Computed values

Q: What does rev-vdW-DF2 give for the barrier-top configuration for N diffusion into stepped Rh(211) (9.9 nitrogen atoms per square nanometre adsorbed (7 per cell), the most weakly bound one between its most stable site up to 2.15 Å deep and its most stable site 2.15 to 4.3 Å deep, the others staying on the surface) (remark: a whole plane shifted sideways, so it may depend on the slab's size)?
A: The signed vertical distance of N above the clean slab's top atoms is -2.24 Å, the nearest N–Rh separation is 1.82 Å, the nearest-neighbor N–N distance between this atom and the rest of the layer is 3.71 Å and the AIM atomic charge q_N is -0.73 e.

Q: What does rev-vdW-DF2 give for N/Al3Ti(110) (Al-terminated surface) (least strongly bound atom of the N adlayer (5.7 nm⁻², 4 per cell), lowest-energy site, other adatoms remaining on the surface)?
A: The signed vertical distance of N above the clean slab's top atoms is 0.00 Å, the nearest N–Al separation is 1.89 Å, the nearest N–Ti separation is 2.03 Å, the nearest-neighbor N–N distance between this atom and the rest of the layer is 3.04 Å and the AIM atomic charge q_N is -2.19 e.

Task: estimate the rev-vdW-DF2 result for atomic N on the Mo/Si-terminated tetragonal MoSi2(110) surface (the most weakly bound atom of an adsorbed layer of 5.6 N atoms/nm² (3 per cell), with the others left on the surface, most stable site).
Answer: signed vertical distance of N above the clean slab's top atoms 0.82 Å, nearest N–Si separation 1.74 Å, nearest-neighbor N–N distance between this atom and the rest of the layer 3.46 Å and AIM atomic charge q_N -1.91 e